Simulation summary

[DFT (r2SCAN)] BiCe11O24 (space group P-3m1): calculated E_g = 0.07 eV
[hybrid DFT (HSE06)] ZnPb2Si2O7 (space group P4_2/mnm): calculated E_g = 4.27 eV
[DFT (r2SCAN)] Ti5NbC4 (space group C2/m): calculated E_g = 0.00 eV
[G0W0 with spin-orbit coupling] AlZnSbTe (space group Pmn2_1): calculated E_g = 2.15 eV